DFT results

Crystal, Functional, Energy relative to the starting structure [eV]
"Si: the Si(001) surface with 1 Cl, 1 Ge and 3 H added, structure 67f193", PBEsol, 0.70